| Compound | Case | Functional | Remark | Result |
|---|---|---|---|---|
| acetic acid-induced W–O scission in WO2(OH)-OWO2OH (a cluster mimicking WO3) in aqueous medium | 3 additional explicit waters, etchant concentration 1 mol/L, via initial coordination of the entering group to the metal | r2SCAN-D4/SMD//B3LYP-D4 | this method missed its lab check; rough, as its top isn't a saddle; the metal has fewer neighbors than in many solids, so may react far more easily than its film; the metal may hold too few waters; ωB97M-V's barriers on metals are below measured ones; forms with a further bridge, which can be much lower, were left out | ΔG‡(25 °C, largest rise from reactants or any earlier minimum) 48.5 kJ/mol; common logarithm of the transition-state theory (TST) rate per bond per second in 1 molar etchant at 25 °C 4.3 |
| aqueous cleavage of the Sn-O bond of Sn(CH3)(OH)2-OSn(OH)2CH3 (a cluster model of a tin-oxo resist) by OH⁻ | 3 extra explicit H2O, [etchant] = 1 M, hydrolysis pathway | r2SCAN-D4/SMD//B3LYP-D4 | this method missed its lab check; rough, as its top isn't a saddle; the metal has fewer neighbors than in many solids, so may react far more easily than its film; the metal may hold too few waters; ωB97M-V's barriers on metals are below measured ones; forms with a further bridge, which can be much lower, were left out | ΔG‡(25 °C, largest rise from reactants or any earlier minimum) 33.1 kJ/mol; common logarithm of the transition-state theory (TST) rate per bond per second in 1 molar etchant at 25 °C 7.0 |
| aqueous oxidation of the Si-Si bond of Si(SiH3)(CH3)(OH)-SiH3 (a cluster model of silicon with carbon) by peracetic acid | explicit solvation by 3 extra waters, 1 molar etchant, oxidation in more than one elementary step | r2SCAN-D4/SMD//B3LYP-D4 | this method missed its lab check | ΔG‡(25 °C, largest rise from reactants or any earlier minimum) 92.5 kJ/mol; common logarithm of the transition-state theory (TST) rate per bond per second in 1 molar etchant at 25 °C -3.4 |
| Ge-O bond breaking by HF(aq) in SiGe modeled as a GeH2(SiH3)-OH cluster | 3 additional explicit water molecules, 1 M etchant, associative mechanism | r2SCAN-D4/SMD//B3LYP-D4 | this method missed its lab check | ΔG‡(25 °C, largest rise from reactants or any earlier minimum) 50.9 kJ/mol; common logarithm of the transition-state theory (TST) rate per bond per second in 1 molar etchant at 25 °C 3.9 |
| H3O⁺-mediated Si–O bond hydrolysis in Si(OH)2F–OSiH3 (SiO2 cluster model) in aqueous solution | 2 additional explicit H₂O, etchant at 1 mol L⁻¹, alternative pathway (associative) rather than the lowest found | DLPNO-CCSD(T)/CBS//B3LYP-D4 plus ωB97M-V/SMD solvation | this method missed its lab check; the vibrations don't confirm a saddle; probably too high, as the hydronium must stay beside the bond | ΔG‡(25 °C, largest rise from reactants or any earlier minimum) 89.0 kJ/mol |
| aqueous oxidation of the Si-Si bond of Si(OSiH3)2(SiH3)-SiH3 (a cluster model of silicon under its native oxide) by HO2⁻ | explicit solvation by 3 extra waters, 1 molar etchant, oxidation in more than one elementary step | PBE0-D3(BJ)/SMD//B3LYP-D4 | this method missed its lab check; rough, as its top isn't a saddle | ΔG‡(25 °C, largest rise from reactants or any earlier minimum) 29.2 kJ/mol; common logarithm of the transition-state theory (TST) rate per bond per second in 1 molar etchant at 25 °C 7.7 |
| Si-Si bond-breaking attack of OH⁻(aq) on the Si(SiH3)2F-SiH3 cluster model of silicon | 3 additional explicit H₂O, etchant at 1 mol L⁻¹, alternative pathway (associative) rather than the lowest found | LC-ωPBE-D3(BJ)/SMD//B3LYP-D4 | this method missed its lab check | ΔG‡(25 °C, largest rise from reactants or any earlier minimum) 43.7 kJ/mol |
| the aqueous oxidation of the Ge-Si bond of Ge(OH)2F-SiH3 (a cluster model of SiGe) by H2O2 | 3 further explicit waters, etchant at 1 mol/L, multistep oxidation | r2SCAN-D4/SMD//B3LYP-D4 | this method missed its lab check; ωB97M-V's barriers for Ge and SiGe are far above those from measured etch rates | ΔG‡(25 °C, largest rise from reactants or any earlier minimum) 40.7 kJ/mol; common logarithm of the transition-state theory (TST) rate per bond per second in 1 molar etchant at 25 °C 5.7 |
| Si-C bond breaking by acid hydrolysis (H3O⁺, aqueous) in the Si(OH)F2-CH3 cluster model of a low-dielectric-constant organosilicate | 3 additional explicit H₂O, etchant at 1 mol L⁻¹, alternative pathway (associative) rather than the lowest found | DLPNO-CCSD(T)/CBS//B3LYP-D4 plus ωB97M-V/SMD solvation | this method missed its lab check; probably too high, as the hydronium must stay beside the bond | ΔG‡(25 °C, largest rise from reactants or any earlier minimum) 207.7 kJ/mol |
| water-induced Si–Si bond scission in the SiH2(OH)-SiH2F cluster model of silicon in aqueous solution | neat H₂O, associative path, 3 added explicit H₂O | ωB97M-V/SMD//B3LYP-D4 | this method missed its lab check | ΔG‡(25 °C, largest rise from reactants or any earlier minimum) 99.5 kJ/mol; lg(k/s⁻¹) per bond from Eyring theory in pure H2O at 25 °C -4.6 |
| aqueous Si-N acid hydrolysis of SiF3-NH2 (SiN cluster model) with H3O⁺ | 3 additional explicit H₂O, etchant at 1 mol L⁻¹, alternative pathway (associative) rather than the lowest found | ωB97M-V/SMD//B3LYP-D4 | this method missed its lab check; rough, as a constrained structure stands in for a saddle; a structure keeps a stray imaginary mode; probably too high, as the hydronium must stay beside the bond; ωB97M-V's Si-N barriers are far below those from measured etch rates | ΔG‡(25 °C, largest rise from reactants or any earlier minimum) 59.8 kJ/mol |
| splitting of Si(CH3)2(OH)–OSi(OH)3 (a cluster mimicking low-k organosilica) at the Si–O bond by HF under aqueous conditions | 3 additional explicit water molecules, 1 M etchant, associative mechanism | ωB97M-V/SMD//B3LYP-D4 | this method missed its lab check | ΔG‡(25 °C, largest rise from reactants or any earlier minimum) 84.6 kJ/mol; common logarithm of the transition-state theory (TST) rate per bond per second in 1 molar etchant at 25 °C -2.0; dilute-limit log k at 25 °C (k = second-order Eyring rate constant per bond in M⁻¹ s⁻¹) -2.0 |
| the aqueous cleavage of the Si-O bond of Si(OH)2F-OSiH3 (a cluster model of SiO2) by NH3 | 3 further explicit waters, etchant at 1 mol/L, an alternative to the lowest path found, associative path | r2SCAN-D4/SMD//B3LYP-D4 | this method missed its lab check | ΔG‡(25 °C, largest rise from reactants or any earlier minimum) 96.7 kJ/mol |
| aqueous cleavage of the In-O bond of In(OH)2(H2O)-OSn(OH)3 (a cluster model of an oxide of In, Ga, Zn or Sn, such as IGZO or ITO) by oxalic acid | 3 additional explicit waters, etchant concentration 1 mol/L, via initial coordination of the entering group to the metal | ωB97M-V/C-PCM//B3LYP-D4 | this method missed its lab check; the metal has fewer neighbors than in many solids, so may react far more easily than its film; the metal may hold too few waters; ωB97M-V's barriers on metals are below measured ones; forms with a further bridge, which can be much lower, were left out | ΔG‡(25 °C, largest rise from reactants or any earlier minimum) 53.9 kJ/mol; common logarithm of the transition-state theory (TST) rate per bond per second in 1 molar etchant at 25 °C 3.4 |
| wet-etch reaction in which aqueous F⁻ breaks the Si-Si bond of silicon modeled as a SiH(OH)2-SiH3 cluster | 3 additional explicit H₂O, etchant at 1 mol L⁻¹, alternative pathway (associative) rather than the lowest found | ωB97M-V/C-PCM//B3LYP-D4 | this method missed its lab check | ΔG‡(25 °C, largest rise from reactants or any earlier minimum) 31.8 kJ/mol |
| cleavage of the Si–O bond by aqueous OH⁻ in the Si(OH)3-OSi(OH)3 cluster model of SiO2 | 3 additional explicit H₂O, etchant at 1 mol L⁻¹, alternative pathway (associative) rather than the lowest found | r2SCAN-D4/SMD//B3LYP-D4 | this method missed its lab check | ΔG‡(25 °C, largest rise from reactants or any earlier minimum) 60.3 kJ/mol |
| F⁻-assisted hydrolysis of the Si–O bond in Si(OH)2F-OSiH3 (SiO2 cluster model) in aqueous solution | 3 additional explicit water molecules, 1 M etchant, associative mechanism | ωB97M-V/SMD//B3LYP-D4 | this method missed its lab check | ΔG‡(25 °C, largest rise from reactants or any earlier minimum) 39.2 kJ/mol; common logarithm of the transition-state theory (TST) rate per bond per second in 1 molar etchant at 25 °C 5.9; dilute-limit log k at 25 °C (k = second-order Eyring rate constant per bond in M⁻¹ s⁻¹) 5.9 |
| the aqueous cleavage of the Si-Br bond of Si(SiH3)3-Br (a cluster model of silicon after a halogen's etch) by acid hydrolysis with H3O⁺ | 3 further explicit waters, etchant at 1 mol/L, associative path | DLPNO-CCSD(T)/CBS//B3LYP-D4 plus ωB97M-V/SMD solvation | this method missed its lab check; rough, as its top isn't a saddle; probably too high, as the hydronium must stay beside the bond | ΔG‡(25 °C, largest rise from reactants or any earlier minimum) 102.4 kJ/mol; common logarithm of the transition-state theory (TST) rate per bond per second in 1 molar etchant at 25 °C -5.1 |
| aqueous cleavage of the Si-N bond of Si(NH2)3-NH2 (a cluster model of silicon nitride) by water (helped by acetic acid) | 3 additional explicit H₂O, etchant at 1 mol L⁻¹, alternative pathway (associative) rather than the lowest found | LC-ωPBE-D3(BJ)/SMD//B3LYP-D4 | this method missed its lab check; ωB97M-V's Si-N barriers are far below those from measured etch rates | ΔG‡(25 °C, largest rise from reactants or any earlier minimum) 43.9 kJ/mol |
| the aqueous cleavage of the Ge-O bond of Ge(OH)3-OSiH3 (a cluster model of SiGe's oxide) by F⁻ | 3 further explicit waters, etchant at 1 mol/L, associative path | ωB97M-V/C-PCM//B3LYP-D4 | this method missed its lab check | ΔG‡(25 °C, largest rise from reactants or any earlier minimum) 52.5 kJ/mol; common logarithm of the transition-state theory (TST) rate per bond per second in 1 molar etchant at 25 °C 3.6 |
| aqueous Si-N acid hydrolysis of Si(NH2)2F-NH2 (SiN cluster model) with H3O⁺ | 3 additional explicit H₂O, etchant at 1 mol L⁻¹, alternative pathway (associative) rather than the lowest found | LC-ωPBE-D3(BJ)/SMD//B3LYP-D4 | this method missed its lab check; ωB97M-V's Si-N barriers are far below those from measured etch rates | ΔG‡(25 °C, largest rise from reactants or any earlier minimum) 57.5 kJ/mol |
| aqueous oxidation of the Si-Si bond of Si(OSiH3)3-SiH3 (a cluster model of silicon under its native oxide) by H2O2 | single-step oxidation in 1 M etchant, 3 extra water molecules treated explicitly | ωB97M-V/C-PCM//B3LYP-D4 | this method missed its lab check | ΔG‡(25 °C, largest rise from reactants or any earlier minimum) 122.7 kJ/mol; common logarithm of the transition-state theory (TST) rate per bond per second in 1 molar etchant at 25 °C -8.7 |
| aqueous oxidation of the Si-C bond of Si(OH)3-CH3 (a cluster model of a low-k organosilicate) by H2O2 with F⁻ | 3 additional explicit water molecules, 1 M preassociated etchant, stepwise oxidation | DLPNO-CCSD(T)/CBS//B3LYP-D4 plus ωB97M-V/SMD solvation | this method missed its lab check | ΔG‡(25 °C, largest rise from reactants or any earlier minimum) 147.3 kJ/mol; common logarithm of the transition-state theory (TST) rate per bond per second with 1 molar pre-associated etchant at 25 °C -13.0 |
| breaking of the Ge-O bond of Ge(OH)3-OH with HCl as the aqueous etchant | extra explicit H2O: 3, etchant: 1 mol/L, preassociated, mechanism: associative, path: alternative to lowest found | ωB97M-V/C-PCM//B3LYP-D4 | this method missed its lab check | ΔG‡(25 °C, largest rise from reactants or any earlier minimum) 21.2 kJ/mol |
| aqueous Ge–N bond scission via acid hydrolysis with H3O⁺ in a Ge(OH)3-NHGe(OH)3 cluster representing the oxidized surface of germanium nitride | 3 additional explicit water molecules, 1 M etchant, associative mechanism | LC-ωPBE-D3(BJ)/SMD//B3LYP-D4 | this method missed its lab check; a lower path may exist | ΔG‡(25 °C, largest rise from reactants or any earlier minimum) 45.4 kJ/mol; common logarithm of the transition-state theory (TST) rate per bond per second in 1 molar etchant at 25 °C 4.8 |
| the aqueous cleavage of the Si-C bond of Si(OH)3-CH2SiH3 (a cluster model of SiC or SiCO) by two HF | 3 further explicit waters, etchant at 1 mol/L, its parts already together, associative path | r2SCAN-D4/SMD//B3LYP-D4 | this method missed its lab check | ΔG‡(25 °C, largest rise from reactants or any earlier minimum) 147.3 kJ/mol; common logarithm of the transition-state theory (TST) rate per bond per second with 1 molar pre-associated etchant at 25 °C -13.0 |
| the aqueous cleavage of the Si-O bond of SiF-O at a corner of the cage Si4O6, whose other corners bear H (a cluster model of SiO2) by F⁻ | 3 further explicit waters, etchant at 1 mol/L, associative path | ωB97M-V/C-PCM//B3LYP-D4 | this method missed its lab check; rough, as its top isn't a saddle | ΔG‡(25 °C, largest rise from reactants or any earlier minimum) 46.3 kJ/mol; common logarithm of the transition-state theory (TST) rate per bond per second in 1 molar etchant at 25 °C 4.7 |
| the aqueous cleavage of the Si-N bond of Si(NH2)2(OH)-NHSiH3 (a cluster model of silicon nitride) by water (helped by H2PO4⁻) | 3 further explicit waters, etchant at 1 mol/L, associative path | LC-ωPBE-D3(BJ)/SMD//B3LYP-D4 | this method missed its lab check; probably overstates the barrier, as another protonated group would leave first; ωB97M-V's Si-N barriers are far below those from measured etch rates | ΔG‡(25 °C, largest rise from reactants or any earlier minimum) 51.7 kJ/mol; common logarithm of the transition-state theory (TST) rate per bond per second in 1 molar etchant at 25 °C 3.7 |
| aqueous cleavage of the Si-Si bond of SiH(OSiH3)2-SiH3 (a cluster model of silicon's native oxide) by F⁻ | 3 additional explicit H₂O, etchant at 1 mol L⁻¹, alternative pathway (associative) rather than the lowest found | ωB97M-V/SMD//B3LYP-D4 | this method missed its lab check; rough, as a constrained structure stands in for a saddle | ΔG‡(25 °C, largest rise from reactants or any earlier minimum) 53.0 kJ/mol |
| H3O⁺-mediated Si–O bond hydrolysis in Si(OSiH3)3–OSiH3 (SiO2 cluster model) in aqueous solution | 1 M etchant plus 3 more explicit water molecules, associative channel, second alternative to the lowest channel identified | LC-ωPBE-D3(BJ)/SMD//B3LYP-D4 | this method missed its lab check; probably too high, as the hydronium must stay beside the bond | ΔG‡(25 °C, largest rise from reactants or any earlier minimum) 100.5 kJ/mol |
| hydrolytic cleavage of the Si–N bond of Si(OH)2-NH in the cyclic silicon nitride cluster Si(OH)2NH(SiH2NH)3 by aqueous acid (H3O⁺) | 3 additional explicit water molecules, 1 M etchant, associative mechanism | LC-ωPBE-D3(BJ)/SMD//B3LYP-D4 | this method missed its lab check; ωB97M-V's Si-N barriers are far below those from measured etch rates | ΔG‡(25 °C, largest rise from reactants or any earlier minimum) 41.9 kJ/mol; common logarithm of the transition-state theory (TST) rate per bond per second in 1 molar etchant at 25 °C 5.5 |
| cleavage of the Ga–O bond by aqueous OH⁻ in the Ga(OH)F(H2O)-OGa(OH)2(H2O) cluster model of Ga2O3 | 3 extra explicit H2O, [etchant] = 1 M, hydrolysis pathway | ωB97M-V/SMD//B3LYP-D4 | this method missed its lab check; the metal has fewer neighbors than in many solids, so may react far more easily than its film; the metal may hold too few waters; ωB97M-V's barriers on metals are below measured ones; forms with a further bridge, which can be much lower, were left out | ΔG‡(25 °C, largest rise from reactants or any earlier minimum) 22.8 kJ/mol; common logarithm of the transition-state theory (TST) rate per bond per second in 1 molar etchant at 25 °C 8.8 |